1. F dopant at the O site of amorphous In-Ga-O with cation ratio In:Ga = 1:5, Fermi level at E_c, μ referenced to ½E[F2] and ½E[O2]: DFT (r2SCAN) (remark: a learned potential made the glass; not checked against measurements) root-mean-square deviation of the formation energy from its site average, charge +1 0.44 eV
2. amorphous indium gallium zinc oxide with an atomic ratio of In:Ga:Zn = 1:1:2, Zn atom (bonded to 5 O; 3.27 Å from the defect) at an O vacancy holding one H (charge -1; as H on metal; the missing O was bonded to 2 Ga and 1 Zn; nearest metals In at 1.8 Å, Zn at 2.1 Å, Ga at 2.7 Å, In at 3.0 Å and Ga at 3.1 Å): LAK on r2SCAN geometries (remark: such values missed their lab check; a learned potential made the glass; it may ionize in a larger cell; metals trap two of the electrons, and in HSE06 such forms are almost never as stable as charge +1) C_Q(⁶⁷Zn) -23.0 MHz
3. Si adatom on free-standing monolayer 2H-MoTe2: hybrid DFT (HSE06) (remark: the same atoms are lower as another defect; such values missed their lab check) (0/−) acceptor level above the valence band 1.32 eV, (0/−) acceptor level below the conduction band 0.25 eV, (0/-1) charge transition level relative to the vacuum level -3.90 eV
4. overlayer of OH on Si-terminated Mo3Si(110), slab cell with a surface area of 1.35 nm²: rev-vdW-DF2 work function at an adsorbate density of 0.7 nm⁻² 4.78 eV, q_Bader per adsorbate (average, 0.7 nm⁻²) -0.81 e, work function at an adsorbate density of 8.9 nm⁻² 4.47 eV, q_Bader per adsorbate (average, 8.9 nm⁻²) -0.75 e